Computed values

r2SCAN ΔSCF on r2SCAN+rVV10 geometries predicts that an N atom (in N2; bonded to N) of reacted N2O (split into N2 (on Cu) and O (on Cu)) on bare Cu(111) (coverage 1.14 per nm²) (remark: other products may be lower) has a N 1s binding energy (referenced to the Fermi level, calibrated to one measured line) of 399.80 eV.
PBEsol on rescaled r2SCAN geometries gives a free-standing 0.7 nm thick (10-10) film of Ru (P63/mmc) (6 atomic layers, both faces Ru-terminated and cut 0.78 Å above the next layer, with 8.7 F atoms/nm² adsorbed in an ordered layer on the top face, 300 K, current along [1-210]) (remark: not checked against measurements; functionals differ widely on its moments) a width-normalised Sharvin conductance G<sub>Sh</sub>/W of 12.9 G₀/nm, a Sharvin conductance per unit cross section G<sub>Sh</sub>/A of 1.43 ×10¹⁵ S/m², a ballistic G/A as a fraction of the bulk value of 0.975, a bulk-normalized conductivity (CRTA, same τ as bulk) of 0.627, a percentage of ballistic conductance carried by majority-spin electrons of 49 % and a fraction of the adsorbate-free film's ballistic conductance along the same lattice direction of 0.763.
r2SCAN+rVV10 gives a surface Ru atom (bonded to 2 H, 6 Al and 4 Ru, and to B of the adsorbate; 0.3 Å above the adsorbate-free surface's top heavy atom) beside intact adsorbed B2H6 on bare RuAl(110) surface (surface concentration Γ = 1.00 nm⁻²) (remark: at best metastable, as a reacted form is lower) a Ru-H bond length (min) of 1.88 angstrom, a maximum Ru–H bond length of 1.89 angstrom, a Ru-Al bond length (min) of 2.62 angstrom, a maximum Ru–Al bond length of 2.75 angstrom, a shortest Ru–Ru bond of 3.01 angstrom and a maximum Ru–Ru bond length of 3.12 angstrom.
PBEsol gives the band of the antisymmetric C-H stretch of CH2 bonded to two C (mixed with the antisymmetric C-H stretch of CH2 bonded to C and Si; antisymmetric C-H stretch of CH3 bonded to C; one mode per cell) at the reacting site after the step N-H* + Si(nPr)Cl3 → N-Si(nPr)Cl2* + HCl on β-phase Si<sub>3</sub>N<sub>4</sub> (0001) surface with areal densities of 6.0 NH<sub>2</sub>/nm² and 6.0 NH/nm² (1.5 nm² per periodic cell) (remark: the product may have lower forms) a mean length of the bonds involved in the stretch of 1.106 angstrom.
B3LYP-D4/C-PCM gives the second transition state in the aqueous oxidation of the Si-Sn bond of SiH2(OH)-SnH3 (a cluster model of SiGeSn) by HO2⁻ (3 further explicit waters, etchant at 1 mol/L, multistep oxidation; at this point: Si-Sn breaks) a Si-Sn bond distance (bond to the leaving group) of 2.758 angstrom and an imaginary-mode frequency ν<sub>i</sub> (magnitude) of 93 1/cm.
optB88-vdW//rev-vdW-DF2 predicts that the dissociation of adsorbed AlH<sub>2</sub>F into adsorbed AlH<sub>2</sub> and F on the Al/Rh-terminated RhAl(110) surface (remark: this method puts whole depositions too far uphill) has a reaction energy with each species adsorbed separately of 1.08 eV.
DD-PBE0 predicts that F_O in a-InGaZnO<sub>4</sub> (cooling rate 3 K/ps) (where the removed O had bonds to Ga (1.88 Å), Zn (2.02 and 2.10 Å) and In (2.29 Å)) (remark: a learned potential made the glass; not checked against measurements; one site in one model) has a reaction energy for filling the oxygen vacancy with ½F<sub>2</sub> (charge state 0 → +1, Fermi level at the CBM, negative if favorable) of -4.41 eV and a reaction energy for filling the oxygen vacancy with ½F<sub>2</sub> (charge state +2 → +1, Fermi level at the CBM, negative if favorable) of -4.79 eV.
transition-state theory on optB88-vdW//r2SCAN+rVV10 gives the reaction O-H* + MoCl5 → O-MoCl4* + HCl at a full inhibitor layer of pinacolborane (bound by HBpin + H* → BC6H12O2* + H2; 2.8 per nm²) on a-SiO<sub>2</sub> slab with 4.1 surface OH per nm² (cell footprint 1.45 nm², gas pressure set to 10 Pa) (remark: not checked against measurements; one patch of a glass that a learned potential made; the reference layer relaxed to a lower form; the slab has a lower form; with estimated vibrations) a log10 of the net rate per site in s⁻¹ at 250 °C, ignoring competing reactions of -16.1, a log10 of the net rate per site in s⁻¹ at 400 °C, ignoring competing reactions of -12.6 and a log10 of the net rate per site in s⁻¹ at 550 °C, ignoring competing reactions of -10.4.